{"compound": "hexagonal SiC (4H, P6₃mc) with 3.0×10²¹ V atoms/cm³ occupying 6.25% of the Si positions", "system": "periodic array of neutral dopants, site beside 4 C (quasi-cubic), at the undoped r2SCAN lattice, no spin-orbit coupling", "method": "DFT-r2SCAN", "remark": "not checked against measurements", "calculated mean energy of the lowest majority-channel dopant-induced gap band relative to the valence-band maximum [eV]": 1.44, "calculated minimum energy of the lowest spin-majority impurity band in the band gap, measured from the valence band maximum [eV]": 1.37, "calculated upper edge of the lowest impurity band for majority spin in the forbidden gap relative to the valence-band top [eV]": 1.56, "fractional occupation of the lowest-energy majority-spin impurity band in the gap [%]": 89, "share on V of the lowest majority-spin impurity band in the gap [%]": 84, "share of the lowest majority-spin impurity band in the gap residing on V's neighboring atoms [%]": 3}
{"compound": "in-plane diffusion of Re in the Σ3 (111)/[11̄0] symmetric tilt GB of BCC Mo", "method": "DFT-PBEsol", "remark": "the same calculation in r2SCAN missed its lab check", "activation energy for migration of the Re–vacancy pair on Mo sites along [11̄0] [eV]": 1.36, "activation energy for migration of the Re–vacancy pair on Mo sites along [112̄] [eV]": 1.92, "Re interstitial(cy) migration barrier along [11̄0] [eV]": 1.42, "Re interstitial(cy) migration barrier along [112̄] [eV]": 1.43}
{"compound": "the aqueous equilibrium [Hf(OH)2(H2O)6]²⁺ + C4H6O5 ⇌ [Hf(C4H4O5)(H2O)5]²⁺ + 3 H2O", "system": "ligand, in any protonation state: L-malate", "method": "PBE0-D3(BJ)/SMD//B3LYP-D4 with no outer waters", "remark": "not checked against measurements, and ωB97M-V/SMD's mean absolute error on binding constants is 9.3 log units", "log K at 25 °C": 8.6}
{"compound": "short-circuited TiC(111)/wz-Zn₀.₆₇Mg₀.₃₃O(0001)/TiC(111) heterostructure with each electrode terminated by its Ti plane", "system": "film thickness 8 cation layers, ordered zigzag chains of the minor cation, B1-TiC constrained to the film's in-plane lattice, one domain", "method": "r2SCAN+rVV10", "remark": "not checked against measurements; the electrode is strained by up to 6.1%; an interface reacted; carriers spilled into the film in r2SCAN+rVV10, so barriers and fields reflect a pinned band edge, not the interface", "P_z(film center)/P_z(bulk) [%]": 104}